The (311) face of ScW2 (space group #227) was studied in r2SCAN meta-GGA, where its E_surf equals 2.50 J/m^2.

The (001) face of Ag5Au4Zn2 (space group #10) was studied in r2SCAN meta-GGA, where its E_surf equals 0.94 J/m^2.

Within r2SCAN meta-GGA, the (111) surface of Nb6AlSb (space group Pm-3) is found to have an E_surf of 2.00 J/m^2.

Within r2SCAN meta-GGA, the (101) face of BaSr3Zr4Se12 (space group #6) is found to have an E_surf of 0.38 J/m^2.

Within r2SCAN meta-GGA, the (211) face of Y2FeCrO6 (space group #14) is found to have an E_surf of 1.49 J/m^2.

Within r2SCAN meta-GGA, the (20-1) face of LaMg4O(BO3)3 (space group #8) is found to have an E_surf of 0.61 J/m^2.

Within r2SCAN+rVV10, the (01-1) face of As2OSe2 (space group #2) is found to have an E_surf of 0.27 J/m^2.

Within r2SCAN meta-GGA, the (001) surface of Na5GaGe2 (space group P21/m) is found to have an E_surf of 0.31 J/m^2.

Within r2SCAN meta-GGA, the (11-20) surface of CdZnSeS (space group R3m) is found to have an E_surf of 0.28 J/m^2.

Within r2SCAN meta-GGA, the (201) face of Au8GeS6 (space group #33) is found to have an E_surf of 0.32 J/m^2.

Within r2SCAN+rVV10, the (10-1) surface of NbI3Cl (space group C2/m) is found to have an E_surf of 0.16 J/m^2.

The (100) face of AlTa2O6 (space group #65) was studied in r2SCAN meta-GGA, where its E_surf equals 0.86 J/m^2.

The (001) surface of TaAs (space group I41md) was studied in r2SCAN meta-GGA, where its E_surf equals 2.32 J/m^2.

Within DFT (PBEsol), the (10-13) face of LaPd5 (space group #191) is found to have an E_surf of 1.70 J/m^2.

The (10-17) face of KSmS2 (space group #166) was studied in r2SCAN+rVV10, where its E_surf equals 0.61 J/m^2.

Within r2SCAN meta-GGA, the (012) face of BaAg2Te2 (space group #62) is found to have an E_surf of 0.43 J/m^2.